Simulation summary

1. Pnma SrHfO3(010) on P4/nmm PbBrF(001): r²SCAN+rVV10 with HSE06 band edges barrier height for holes going from SrHfO<sub>3</sub> to PbBrF 1.49 eV
2. GaN(000-1)–PdTe interface: r²SCAN with HSE06 band edges (remark: this method failed its lab check) E<sub>c</sub> − E<sub>F</sub> at the interface 1.89 eV, E<sub>F</sub> − E<sub>v</sub> at the interface 1.26 eV
3. Mn-on-Ga or Mn-on-In substitutional defect at the interface of In<sub>0.5</sub>Ga<sub>0.5</sub>P on (001) GaAs, areal density 1.56 × 10¹⁴ cm⁻²: DFT (r2SCAN) energy at the In site in bulk In<sub>0.5</sub>Ga<sub>0.5</sub>P relative to the main interface site 0.17 eV, energy at the Ga site in bulk In<sub>0.5</sub>Ga<sub>0.5</sub>P relative to the main interface site 0.04 eV
4. AlGaAs<sub>2</sub>(100) (P-4m2) [zincblende (110)] on CuGaSe<sub>2</sub>(110) (I-42d): r²SCAN+rVV10 with HSE06 band edges (remark: not checked against measurements) barrier height for holes going from AlGaAs<sub>2</sub> to CuGaSe<sub>2</sub> 0.21 eV, barrier height for electrons going from CuGaSe<sub>2</sub> to AlGaAs<sub>2</sub> 0.60 eV
5. P42/nmc HfO2(101) on monolayer MoTe2: r²SCAN+rVV10 (remark: an idealized interface; this method failed its lab check) clamped-ion interfacial 1/C 5.1 m²/F, clamped-ion equivalent oxide thickness change ΔEOT 1.8 angstrom
6. GdScO<sub>3</sub>(001) (Pnma) on MgAl<sub>2</sub>O<sub>4</sub>(110) (Fd-3m): r²SCAN+rVV10 with HSE06 band edges (remark: 4f levels left out) barrier height for holes going from GdScO<sub>3</sub> to MgAl<sub>2</sub>O<sub>4</sub> 0.50 eV, barrier height for electrons going from MgAl<sub>2</sub>O<sub>4</sub> to GdScO<sub>3</sub> -0.49 eV
7. SrZn<sub>2</sub>As<sub>2</sub>(0001) (P-3m1) grown on BN(110) (F-43m): r²SCAN+rVV10 ideal work of separation 0.74 J/m², minimum interfacial distance 2.13 angstrom, interface dipole 0.16 eV
8. Cmcm SnSe(010) on Fm-3m BaF2(110): r²SCAN+rVV10 ideal work of separation 0.37 J/m², minimum interfacial distance 3.00 angstrom, interface dipole 0.90 eV
9. P63/mmc Tc(0001) on Pmn21 AgCu2PS4(010): r²SCAN+rVV10 minimum interfacial distance 2.28 angstrom, interface dipole -0.23 eV
10. Cmc21 WP2(010) on R-3c Ni3C(01-12): r²SCAN+rVV10 ideal work of separation 3.27 J/m², minimum interfacial distance 2.11 angstrom, contact potential difference (CPD) 0.46 eV
11. V<sub>3</sub>B<sub>4</sub>(001) (Immm) grown on VFeSb(110) (F-43m): r²SCAN+rVV10 (remark: this method failed a lab check: work of separation) ideal work of separation 4.06 J/m²
12. MgF<sub>2</sub>(101) (P4<sub>2</sub>/mnm) grown on MoO<sub>2</sub>(100) (P4<sub>2</sub>/mnm): r²SCAN+rVV10 (remark: this method missed its lab check) out-of-plane static permittivity of the film's bulk crystal 4.72, ion-clamped dielectric constant of the film's bulk crystal perpendicular to the film plane 1.98